Crystal & Space group & Case & Method & Remark & Calculated largest eigenvalue gap in the neighborhood of the Fermi level [eV] \\
\hline
tetragonal CaCu$_2$SiS$_4$ & I$\bar{4}$2m & substitutional Co impurity at the Cu site, 1-in-8 replacement & HSE06 & doubtful & 2.058 \\